evGW0 predicts that Sr2CdGe2OS6 in P-421m (on the r2SCAN structure) has a calculated band-gap energy of 4.6 eV. As measured, it has a band gap of 2.95 eV (tetragonal).

r²SCAN predicts that fluorite-type HgF2 has a calculated band-gap energy of 1.5 eV.